{"formula": "delafossite CuGaO2", "sg": "#166", "xc": "r²SCAN with spin–orbit coupling", "remark": "The undoped crystal's own electrons and holes change the coefficient by 10 μV/K or more up to 10¹⁸ per cm³ at 900 K, and the second set's often at heavier doping and lower temperature too. Those values hang on the gap, and on giving electrons and holes the same relaxation time. r2SCAN usually makes a gap too narrow. HSE06 gives these bands a gap of 2.43 eV", "undoped conductivity over relaxation time (900 K) [×10¹⁸ per Ω m s]": 0.0072}
{"formula": "P-Cu2S4W", "xc": "r²SCAN+rVV10", "remark": "without LO-TO splitting", "top optical phonon [cm⁻¹]": 460}
{"formula": "tetragonal MnSe4Zn3", "sg": "#121", "xc": "r2SCAN meta-GGA", "rms displacement at 298 K (Zn, c) [Å]": 0.115, "rms displacement at 298 K (Zn, perpendicular to c) [Å]": 0.116, "rms displacement at 298 K (Mn, c) [Å]": 0.116, "rms displacement at 298 K (Mn, perpendicular to c) [Å]": 0.115, "rms displacement at 298 K (Se, c) [Å]": 0.100, "rms displacement at 298 K (Se, perpendicular to c) [Å]": 0.101}
{"formula": "cubic Li3NbO4", "sg": "#217", "case": "negative charge carriers (e⁻)", "xc": "r²SCAN with spin–orbit coupling", "highest power factor over relaxation time (300 K) [×10¹⁰ W/(m K² s)]": 11, "highest power factor over relaxation time (600 K) [×10¹⁰ W/(m K² s)]": 19, "highest power factor over relaxation time (900 K) [×10¹⁰ W/(m K² s)]": 20}
{"formula": "Mg4SnSi", "sg": "R-3m", "case": "at 300 K", "xc": "r2SCAN meta-GGA", "lattice thermal conductivity (a) [W/(m K)]": 5.6, "lattice thermal conductivity (b) [W/(m K)]": 5.6, "lattice thermal conductivity (c) [W/(m K)]": 4.5, "experiment": "Mg2Si0.5Sn0.5 (alloy, Fm-3m): thermal conductivity = 1.9 W/(m K) (298 K, lattice part)"}
{"formula": "tetragonal As2Ni4Sb2Zr3", "sg": "#121", "xc": "r2SCAN meta-GGA", "elastic constant (C11) [GPa]": 223, "elastic constant (C12) [GPa]": 69.2, "elastic constant (C13) [GPa]": 77.0, "elastic constant (C33) [GPa]": 207, "elastic constant (C44) [GPa]": 63.7, "elastic constant (C66) [GPa]": 67.1}
{"formula": "orthorhombic Ca2O3V", "sg": "#71", "xc": "r²SCAN+U", "mean phonon frequency (Ca) [cm-1]": 259, "mean phonon frequency (V) [cm-1]": 220, "mean phonon frequency (O) [cm-1]": 383}
{"formula": "monoclinic BaS4Sb2", "sg": "#14", "xc": "r²SCAN+rVV10", "mean on site force constant (Ba) [N/m]": 61, "mean on site force constant (Sb) [N/m]": 139, "mean on site force constant (S) [N/m]": 95}